{"compound": "solid Fe(C8H14NO)2 (C8H14NO has SMILES CC([O-])=CC(C)=NC(C)C)", "system": "molecular crystal, space group Iba2, 4 formula units per primitive cell", "method": "rev-vdW-DF2", "lowest optical phonon frequency at Γ [cm⁻¹]": 32}